Computed values

With DFT (r2SCAN), we obtain for an O atom (bonded to 1 In, 1 Ga and 2 Zn; 2.92 Å from the defect) at interstitial H (charge -1; as H on metal; nearest metals Zn at 1.6 Å, Zn at 2.0 Å, Zn at 2.6 Å, Ga at 3.1 Å and Ga at 3.2 Å) in low-density a-InGaZnO$_4$ model with ρ = 5.53 g·cm⁻³ (remark: such values missed their lab check; a learned potential made the glass; usually not the lowest form at this charge) a C_Q (e²qQ/h) of ¹⁷O of 3.82 MHz and a quadrupolar asymmetry parameter η$_Q$ of 0.75.
With hybrid DFT (HSE06), we obtain for the niobium-vacancy pair (Nb$_{\mathrm{Hf}}$–V$_{\mathrm{O}}$) in monoclinic hafnia (P2$_1$/c) (on the O site with 3 Hf neighbours at a mean 2.08 Å, net spin 1 μB at charge -2 and 2 μB at charge -3, in a metastable form at charge -2) (remark: the spin is unsure) a mass-weighted displacement ΔQ between charge states -2 and -3 of 3.13 amu^½ Å and a largest single-atom relaxation between charge states -2 and -3 of 0.19 Å.
With harmonic transition-state theory on optB88-vdW//rev-vdW-DF2, we obtain for the reaction Mo(CH2CHCH2)Cp(CO)2* → MoCp(CO)2* + CH2CHCH2* on Mo(321) (remark: the same calculation in rev-vdW-DF2 missed its lab check on barriers; the barrier may be far too high, as the path may not begin at the reactant's lowest pose; no saddle was found on the path) a log10 of the forward rate coefficient in s⁻¹ at 200 °C of 4.8, a log10 of the forward rate coefficient in s⁻¹ at 300 °C of 6.4, a log10 of the forward rate coefficient in s⁻¹ at 400 °C of 7.6, a log10 of the reverse reaction rate per site in s⁻¹ at unit coverages and 300 °C of -5.1 and a log10 of the reaction probability per incident gas molecule at 300 °C of 0.0.
With harmonic transition-state theory on r²SCAN+rVV10//rev-vdW-DF2, we obtain for the step in which adsorbed CHCCHCCHCHO and adsorbed O react to give adsorbed CHCCHCCHCO and adsorbed OH on Ru(0001) (remark: the same calculation in rev-vdW-DF2 missed its lab check on barriers) a log10 of the forward rate constant in site⁻¹ s⁻¹ at 200 °C and unit coverages of -4.1, a log10 of the forward rate constant in site⁻¹ s⁻¹ at 300 °C and unit coverages of -1.0, a log10 of the forward rate constant in site⁻¹ s⁻¹ at 400 °C and unit coverages of 1.1 and a log10 of the reverse reaction rate per site in s⁻¹ at unit coverages and 300 °C of 1.6.
Calculations on (111)-oriented polar orthorhombic Hf$_{0.5}$Zr$_{0.5}$O$_2$ (space group Pca2_1) between short-circuited (0001)-oriented ruthenium electrodes (6 cation planes thick, ordered alloy, hcp Ru strained to fit the film, abrupt single-domain model, polarization counted from cubic fluorite, with 1/2 H added for each outermost cation at its top interface, polarized toward the top interface) with LDA on r²SCAN+rVV10 geometries (remark: the same calculation in HSE06 missed its lab check) yield a conduction-band offset from the electrode Fermi level (P away from the interface) of 1.51 eV, an electron barrier height for polarization directed toward the interface of 1.59 eV, a hole barrier Φ$_h$ at the interface with negative bound polarization charge of 2.47 eV and a hole Schottky barrier height with polarization pointing toward the interface of 2.39 eV.
With r²SCAN with a full core hole, we obtain for an O atom (neighbours Ga at 1.83 Å (which has 4 O), Ga at 1.84 Å (4 O), In at 2.21 Å (6 O)) in a-InGaZnO (In:Ga:Zn = 1:1:2) (defect-free, quenched sample 1, 1 eV broadening, energy scale calibrated to ZnO's measured peak) (remark: not checked against measurements; a learned potential made the glass) an O K-edge absorption cross section at the 1st of 2 peaks of 1.22 Mb and an O K-edge XAS peak cross-section (peak 2 of 2) of 0.66 Mb.
With r²SCAN+rVV10//rev-vdW-DF2, we obtain for the reaction Al(dmap)(CH3)2* → Al(dmap)(CH3)* + CH3* on Al-terminated θ-CuAl2(001) (dmap: 1-dimethylamino-2-propoxide) (remark: this method puts whole depositions too far uphill) a reaction energy with each species adsorbed separately of 0.01 eV.
Calculations on nitrogen at the oxygen position in tetragonal rutile tin dioxide (charge +1, spin 1, about Cs symmetry, nucleus: Sn with 6 O at 2.05 to 2.10 Å, 4.83 Å from the atom with the most spin) with hybrid DFT (HSE06) (remark: this charge is never the stable one) yield a Voronoi spin population of the atom of 0.000 electrons, a s-orbital spin population in the atom's PAW sphere of -0.001 electrons and an integrated d spin density inside the atomic PAW sphere of 0.001 electrons.
With HSE06 on r²SCAN geometries, we obtain for an extra Li atom in amorphous La2Si2O7 (Fermi level at mid-gap) (remark: not checked against measurements; a learned potential made the glass) a most stable charge state of 1 e.
Calculations on gaseous Mo(C2H4) (name: (ethylene)molybdenum) with ωB97M-V//ωB97X-D3(BJ) yield a cation relaxation energy (E$_{relaxed}$ − E$_{neutral}$ geometry) of -0.58 eV.
With PBEsol + dilute-defect thermodynamics, we obtain for the silicon self-interstitial in osmium monosilicide (Pm$\bar{3}$m) (in an open site, not as a dumbbell, lowest such form found) (remark: not checked against measurements; uses lower magnetic states in which it wasn't relaxed) an apparent activation energy of defect formation at 300 °C in the perfectly stoichiometric compound of 6.74 eV, an apparent defect formation energy at 300 °C, 0.2 at.% excess Os of 7.93 eV and an apparent defect formation energy at 300 °C, 0.2 at.% excess Si of 5.55 eV.
With r²SCAN+rVV10, we obtain for SF6 adsorbed on amorphous Si3N4 with 4.3 NH2 and 4.3 NH per nm² (coverage 0.86 per nm², intact) (remark: one small patch, and a learned potential made the glass; the surface is metastable, as it has a lower form) a slab deformation energy of 0.01 eV, an adsorbate distortion energy of 0.00 eV, an adsorbate-surface interaction energy E$_{int}$ at the adsorbed geometry of -0.32 eV and an E$_{ads}$,nl (nonlocal dispersion part of the adsorption energy) of -0.24 eV.
With r²SCAN+rVV10, we obtain for a surface Co atom (bonded to 9 Co, and to N and Si of the adsorbate; 0.2 Å above the adsorbate-free surface's top heavy atom; one of 2 alike) beside reacted SiH(NMe2)3 (split into C6H18N3Si (on Co) and H (on Co)) on bare Co(0001) slab (coverage 1.19 per nm²) (remark: other products may be lower) a shortest Co–Co bond length of 2.44 Å, a max. Co-Co bond distance of 2.57 Å, a Co–N bond length to the adsorbate of 2.15 Å and a Co–Si bond length to the adsorbate of 2.51 Å.
Calculations on a zirconium monovacancy in monoclinic zirconium dioxide (charge -1, spin 1/2, about C1 symmetry, nucleus: Zr with 7 O at 2.04 to 2.39 Å, 3.34 Å from the atom with the most spin) with hybrid DFT (HSE06) (remark: the state is in doubt; the isotropic part is numerically unsure by about 3 MHz; the isotropic part lacks core polarization) yield a ⁹¹Zr hyperfine interaction tensor eigenvalue closest to zero of 2.22 MHz, a ⁹¹Zr principal hyperfine coupling constant of intermediate magnitude of 2.74 MHz and a ⁹¹Zr hyperfine interaction tensor eigenvalue of greatest magnitude of 2.87 MHz.
Calculations on the gas-phase reaction Cu(mmp) → Cu + mmp (mmp: 1-methoxy-2-methyl-2-propoxo) with a collision-limit estimate on ωB97M-V//PBE0-D3(BJ) (remark: not checked against measurements) yield a maximum possible log10 k∞ at 200 °C, k∞ in s⁻¹ of -14.1, a maximum possible log10 k∞ at 300 °C, k∞ in s⁻¹ of -8.8 and a maximum possible log10 k∞ at 400 °C, k∞ in s⁻¹ of -5.0.
Calculations on a single Cu adatom at an A step (with a square microfacet) of Ir(111) with transition-state theory on r²SCAN+rVV10 (remark: this method missed its lab check on barriers; only a scale, as the barrier is under 3 kT) yield a terrace hopping rate per path at 400 °C of 1.2e+11 s⁻¹.